## Mn3Pd12Ag (P4/mmm)
r2SCAN meta-GGA results
log moment slope with log volume: 0.25
hydrostatic bulk modulus: 161 GPa

## La3Fe2Ga9 (Immm)
r2SCAN meta-GGA results
log moment slope with log volume: 0.53
hydrostatic bulk modulus: 74.6 GPa

## Ba8Zn (Fmmm)
r2SCAN meta-GGA results
log moment slope with log volume: 0.29
hydrostatic bulk modulus: 7.1 GPa

## Ca2Cr2N3 (C2/m)
r2SCAN meta-GGA results
log moment slope with log volume: 1.23
hydrostatic bulk modulus: 115 GPa

## ordered Zr0.25Ti0.75Ir (P4/mmm)
r2SCAN meta-GGA results
log moment slope with log volume: 2.27
hydrostatic bulk modulus: 225 GPa

## AuVS2 (P6_3/mmc)
r2SCAN meta-GGA results
log moment slope with log volume: 8.05
hydrostatic bulk modulus: 67.1 GPa

## Y3MnTe (P2_1/m)
r²SCAN+rVV10 results
log moment slope with log volume: 0.78
hydrostatic bulk modulus: 57.1 GPa

## Fe3Ga2 (R-3m)
r2SCAN meta-GGA results
log moment slope with log volume: 0.83
hydrostatic bulk modulus: 118 GPa

## CoNiB (Fmmm)
r2SCAN meta-GGA results
log moment slope with log volume: 1.55
hydrostatic bulk modulus: 262 GPa

## V12NiGa3 (Pmmm)
r2SCAN meta-GGA results
log moment slope with log volume: 8.47
hydrostatic bulk modulus: 158 GPa

## Sc4TiIn5 (P4/mmm)
r2SCAN meta-GGA results
log moment slope with log volume: 0.83
hydrostatic bulk modulus: 75.7 GPa

## NiRhPdAl (F-43m)
r2SCAN meta-GGA results
log moment slope with log volume: 1.09
hydrostatic bulk modulus: 200 GPa